{"formula": "GaAl2Te3", "sg": "C2/m", "case": "Sb_{Te} defect", "xc": "r2SCAN+rVV10, against HSE06's band edges", "donor transition level below the conduction band minimum [eV]": 1.92, "acceptor CTL w.r.t. VBM [eV]": 0.48, "deepest defect energy level (above the VBM or below the CBM, whichever is closer) [eV]": 0.48, "peak position of the acceptor luminescence band [eV]": 1.29, "classical energy barrier to non-radiative capture at the defect [eV]": 2.07}
{"formula": "CoGaAl2O6", "sg": "Pc", "case": "F_{i} defect", "xc": "r2SCAN, against HSE06's band edges", "donor transition level below the conduction band minimum [eV]": 1.70, "acceptor CTL w.r.t. VBM [eV]": 2.26, "deepest defect energy level (above the VBM or below the CBM, whichever is closer) [eV]": 1.70}
{"formula": "tetragonal GeS2", "sg": "I-42d", "case": "P on S's site", "xc": "r2SCAN+rVV10, against HSE06's band edges", "donor transition level below the conduction band minimum [eV]": 2.91, "acceptor CTL w.r.t. VBM [eV]": 1.85, "deepest defect energy level (above the VBM or below the CBM, whichever is closer) [eV]": 1.72, "peak position of the acceptor luminescence band [eV]": 1.53, "classical energy barrier to non-radiative capture at the defect [eV]": 1.77}
{"formula": "NdAlO3", "sg": "Imma", "case": "Li_{i} defect", "xc": "r2SCAN, against HSE06's band edges", "remark": "4f levels left out", "donor transition level below the conduction band minimum [eV]": 0.27, "deepest defect energy level (above the VBM or below the CBM, whichever is closer) [eV]": 0.27}